Simulation summary

zinc blende GaP, sulfur incorporated on the phosphorus sublattice (S_{P}), charge +1 by r2SCAN => Ga Bader charge averaged over 3 atoms located 2.4 Å from the center of the defect 0.86 e, Bader charge of one Ga atom 2.5 Å from the defect center 0.86 e, P Bader charge averaged over 12 atoms located 3.9 Å from the center of the defect -0.79 e
clean GaN(10-10) surface, surface Ga atom (bonded to 3 N, and to Ru of the adsorbate; 0.3 Å above the adsorbate-free surface's top heavy atom) beside intact adsorbed RuCp2, coverage 1.01 per nm² by r²SCAN on r²SCAN+rVV10 geometries (remark: partly dissociated, with a bond stretched by over 18%) => Bader effective charge of gallium in the ground state 1.24 e, final-state partial charge on Ga from Bader analysis, including the charge of the core hole 1.38 e